Simulation summary

α-cristobalite SiO2(101) with 4.9 single silanols per nm², reaction O-SiH2Me* + O3 → O-SiH2(OOOMe)* (oxidant's insertion; following O-H* + SiH3Me → O-SiH2Me* + H2; the grafted Si is bonded to one O of the surface), 1.63 nm² cell / transition-state theory on RPBE//r2SCAN+rVV10 (remark: not checked against measurements; a lower path may exist; one determinant describes ozone poorly) / common logarithm of the barrier-crossing frequency per free site, in s⁻¹, from the gas at 1 Torr and 100 °C: -11.6 / common logarithm of the barrier-crossing frequency per free site, in s⁻¹, from the gas at 1 Torr and 200 °C: -8.9 / common logarithm of the barrier-crossing frequency per free site, in s⁻¹, from the gas at 1 Torr and 300 °C: -7.0 / common logarithm of the barrier-crossing frequency per free site, in s⁻¹, from the gas at 1 Torr and 400 °C: -5.7